Computed values

Formula; Space group; Case; Theory; Work function φ [eV]
(100) FeRh2Co surface; I-4m2; 7.3 Å thick; PBEsol; 4.84